First-principles data

| Compound | Case | Method | Quadrupole coupling eQVzz/h of ²⁷Al [MHz] | Field-gradient asymmetry η | Net spin on the atom (in its Voronoi cell) [electrons] | Net s spin on the atom (in its PAW sphere) [electrons] | Net p spin on the atom (in its PAW sphere) [electrons] | Net d spin on the atom (in its PAW sphere) [electrons] |
|---|---|---|---|---|---|---|---|---|
| alpha-Al2O3 | carbon-germanium pair (C_{Al}–Ge_{Al}), charge +1, spin 1/2, about C3 symmetry, nucleus: Al with 6 O at 1.79 to 2.16 Å, 3.14 Å from the atom with the most spin, mean of 3 alike | HSE06 | 6.84 | 0.55 | 0.007 | 0.002 | 0.002 | 0.001 |